Simulation summary

Formula  Symmetry  Theory  Result
SrAcFeTaO6  P-1  r²SCAN+U  volume per atom 13 Å3/atom
tetragonal Ru₃Ge₂  I4/mmm, tetragonal  r2SCAN  enthalpy of formation -0.1 eV per atom
NiZrSe5  Pmn21  HSE06+D3  enthalpy of formation -0.9 eV per atom
hexagonal Be₃SiS₅  P6₃mc, hexagonal  diffusion Monte Carlo on cohesion (with LDA's fixed nodes, against r²SCAN)  cohesive energy correction ΔE_coh from diffusion quantum Monte Carlo -0.15 eV per atom